Simulation summary

OsFe<sub>3</sub>B<sub>8</sub> (No. 38) by SevenNet-l3i5 (machine-learned potential) => volume 8.1 Å³ per atom